Task: estimate the HSE06@PBE result for PbO in P63mc.
Answer: computed band gap 2.5 eV
As measured, PbO (phase not stated) has a band gap of 2.0 eV.

Q: What does MACE-MPA-0 (machine-learned potential) give for hexagonal TiRuP in P-62m?
A: The volume is 14 Å³ per atom.

Task: estimate the PBE result for tetragonal ZrO$_{2}$ (zirconia) in P4$_{2}$/nmc ((110) in-plane biaxial strain of -3.6%, no out-of-plane cell relaxation).
Answer: energy relative to the unstrained cell 43.63 meV/atom and mean in-plane stress, positive in tension -18.14 GPa

Task: estimate the PET-MAD-S 1.6 (machine-learned potential) result for tetragonal Au$_{2}$Ag$_{3}$Cu$_{3}$ in P4mm.
Answer: bulk modulus 110 GPa

Q: What does optB88-vdW give for trigonal ordered Sc$_{0.5}$Al$_{0.5}$N in P3m1?
A: The computed smallest direct gap is 3.130 eV.

Task: estimate the SevenNet-0 (machine-learned potential) result for anti-CdI2-type tantalum hemicarbide (ε$_{biax}$ = -1% in the (0001) plane).
Answer: lowest optical phonon at the zone centre (negative if imaginary) 117.8 cm⁻¹

Task: estimate the r2SCAN+D3(BJ) result for trigonal ordered Sc$_{2}$Se$_{0.75}$Te$_{0.25}$ in P3m1.
Answer: density 4.333 g/cm³, mean distance to the nearest neighbour 2.817 Å, lattice constant a 3.651 Å, lattice constant c 24.04 Å and mean distance from the Sc site to its 6 nearest neighbours 3.006 Å

Task: estimate the optB88-vdW result for hexagonal TcN (technetium mononitride) in P6$_{3}$/mmc.
Answer: density of states within about 0.2 eV of the Fermi level 0.651 states/eV per atom and mean Fermi velocity 5.332 10⁵ m/s